Simulation summary

| crystal | space group | system | observed | functional | remark | total magnetic moment per atom [Bohr magnetons per atom] |
|---|---|---|---|---|---|---|
| VSn2PtS7Te | Cm | - | - | r2SCAN | - | 0.13 |
| Cu3Au-type Mn₃Sb(111) surface | - | 8.7 Å thick | - | r2SCAN | - | 2.77 |
| Pt₅Ni(010) surface | Cmmm, No. 65 | 17.4 Å thick | - | r2SCAN | - | 0.34 |
| MnNi6Cd | P4/mmm | - | - | MGGAC | - | 0.87 |
| Pt₄Ni₅(100) surface | I4/mmm, No. 139 | 3.9 Å thick | - | r2SCAN | doubtful | 0.66 |
| iron monoboride | Pnma, No. 62 | - | saturation moment per atom = 0.56 μB (extrapolated to 0 K) | PBEsol | - | 0.56 |
| GdZnSn₂ | P4/nmm, No. 129 | - | - | HSE06 | - | 1.77 |
| CrNi5 | P4/mmm | (101) surface, 9.5 Å film | - | HSE12 | doubtful | 1.36 |
| MoRhCo₂ | P3m1, No. 156 | - | - | SOGGA | - | 0.79 |
| Mn₂ZnO₆ | P3̄1m, No. 162 | - | - | vdW-DF-cx | - | 0.44 |
| Sc4Ru3Fe | I4/mmm | (100) surface, 11.2 Å film | - | r2SCAN | - | 0.40 |
| NiC₂N₂Se₂ | C2/m, No. 12 | - | - | mBJ | - | 0.29 |